Calculated properties

Formula & Symmetry & Case & Theory & Remark & Result \\
\hline
low quartz (silicon(IV) oxide) & - & carbon-on-oxygen substitution (CO), total spin moment of 1 μB in the -1 charge state and 0 μB in the -2 charge state & HISS & - & mass-weighted displacement ΔQ between the charge states (-1/-2) 8.73 amu^½ Å; largest displacement of an atom between the charge states (-1/-2) 1.33 Å \\
monoclinic hafnium(IV) oxide & - & iron-on-hafnium substitution (FeHf), total spin moment of 6 μB in the +2 charge state and 5 μB in the +1 charge state & DD-r2SCAN & the same atoms are lower as another defect; the spin is unsure & mass-weighted displacement ΔQ between the charge states (+2/+1) 3.14 amu^½ Å; largest displacement of an atom between the charge states (+2/+1) 0.15 Å \\
beta-trisilicon tetranitride & #176 & silicon antisite on the nitrogen site complexed with a nitrogen vacancy defect (SiN–VN), N sites: CN = 3 to Si, d_avg = 1.73 Å, and CN = 3 to Si, d_avg = 1.74 Å, M = 0 μB (q = +2), 1 μB (q = +1), metastable at q = +1 & HISS & - & mass-weighted displacement ΔQ between the charge states (+2/+1) 2.06 amu^½ Å; largest displacement of an atom between the charge states (+2/+1) 0.23 Å \\
zinc-blende SiGe & - & niobium-on-silicon substitution (NbSi), alloy with ordered site occupancy, spin-only moment 0 μ_B at charge state +1, 1 μ_B at charge state 0 & r2SCAN & one charge would lose its carrier to a band & mass-weighted displacement ΔQ between the charge states (+1/0) 10.91 amu^½ Å; largest displacement of an atom between the charge states (+1/0) 0.88 Å \\
monoclinic zirconium(IV) oxide & #14 & ruthenium-on-zirconium substitution (RuZr), total spin moment of 3 μB in the +1 charge state and 2 μB in the 0 charge state & DD-r2SCAN & - & mass-weighted displacement ΔQ between the charge states (+1/0) 1.50 amu^½ Å; largest displacement of an atom between the charge states (+1/0) 0.14 Å \\
diamond cubic elemental silicon & - & arsenic interstitial defect (As_{i}), total spin moment of 0 μB in the +1 charge state and 1 μB in the 0 charge state & HISS & - & mass-weighted displacement ΔQ between the charge states (+1/0) 7.53 amu^½ Å; largest displacement of an atom between the charge states (+1/0) 0.69 Å \\
near-interface N dangling bond back-bonded to two Si for Si3N4 on polar Al0.25Ga0.75N faces & - & amorphous Si3N4 on Al0.25Ga0.75N(000-1) (N face), interface no. 2, 3.4 Å from the interface into the Si3N4 & HSE06 & one site in one model; the defect moves or rebonds away from this site; this method missed its lab check; includes rebonding & mass-weighted displacement ΔQ between the charge states (+1/0) 6.7 amu^½ Å \\
4H-carborundum & - & cobalt interstitial defect (Co_{i}), total spin moment of 2 μB in the +1 charge state and 1 μB in the 0 charge state, with a metastable structure in the 0 charge state & HSE06 & one charge is never the lowest (negative U) & mass-weighted displacement ΔQ between the charge states (+1/0) 5.84 amu^½ Å; largest displacement of an atom between the charge states (+1/0) 0.73 Å \\
monoclinic InGaZnO₄ & P2/m, No. 10 & Tc incorporated on the Ga sublattice, no cation disorder, net spin moment per supercell 2 μB in charge state +2 and 3 μB in charge state +1 & r2SCAN & - & mass-weighted displacement ΔQ between the charge states (+2/+1) 2.96 amu^½ Å; largest displacement of an atom between the charge states (+2/+1) 0.18 Å \\
β-Ga2O3 & C2/m & interstitial N, net spin 1 μB at charge 0 and 0 μB at charge -1, in a metastable form at charge 0 & HISS & - & mass-weighted displacement ΔQ between the charge states (0/-1) 2.86 amu^½ Å; largest displacement of an atom between the charge states (0/-1) 0.21 Å \\
Si2N2O & Cmc21 & vacancy of Si, net spin 1 μB at charge -3 and 0 μB at charge -4 & HSE06 & an unsure charge correction & mass-weighted displacement ΔQ between the charge states (-3/-4) 1.68 amu^½ Å; largest displacement of an atom between the charge states (-3/-4) 0.24 Å \\
wurtzite GaN & P63mc & F on N's site next to a vacancy of Ga, net spin 1 μB at charge +2 and 2 μB at charge +1 & DD-r2SCAN & the spin is unsure; may be a broken-symmetry spin state & mass-weighted displacement ΔQ between the charge states (+2/+1) 1.94 amu^½ Å; largest displacement of an atom between the charge states (+2/+1) 0.19 Å \\
HfZrO4 & Pc & W on Hf's site, net spin 1 μB at charge -5 and 0 μB at charge -6 & DD-r2SCAN & one charge is never the lowest (negative U); the same atoms are lower as another defect; an unsure charge correction & mass-weighted displacement ΔQ between the charge states (-5/-6) 5.67 amu^½ Å; largest displacement of an atom between the charge states (-5/-6) 0.38 Å \\
CuAu-type InGaAs2 & - & niobium-on-gallium substitution (NbGa), total spin moment of 1 μB in the +1 charge state and 2 μB in the 0 charge state & DD-r2SCAN & - & mass-weighted displacement ΔQ between the charge states (+1/0) 1.40 amu^½ Å; largest displacement of an atom between the charge states (+1/0) 0.05 Å \\
sapphire (aluminum(III) oxide) & - & rhodium-on-aluminum substitution (RhAl), total spin moment of 1 μB in the -3 charge state and 0 μB in the -4 charge state & HSE06 & one charge is never the lowest (negative U); an unsure charge correction & mass-weighted displacement ΔQ between the charge states (-3/-4) 4.60 amu^½ Å; largest displacement of an atom between the charge states (-3/-4) 0.39 Å \\
zincite (zinc monoxide) & - & manganese-on-zinc substitution (MnZn), total spin moment of 3 μB in the +2 charge state and 4 μB in the +1 charge state & HSE06 & - & mass-weighted displacement ΔQ between the charge states (+2/+1) 1.86 amu^½ Å; largest displacement of an atom between the charge states (+2/+1) 0.18 Å \\